Calculated properties

Compound  Symmetry  System  Functional  Remark  Result
CoPt2Cu  I4/mmm  (100) slab, 3.8 Å slab  PBEsol  -  magnetic moment per atom 0.7 μB/atom
FeZrAs2  P4/nmm  neutral arsenic self-interstitial (As_{i}), 32-atom supercell, referenced to the pure elements  BEEF-vdW  doubtful: it includes the strain energy of another functional's geometry  E_form 5.0 eV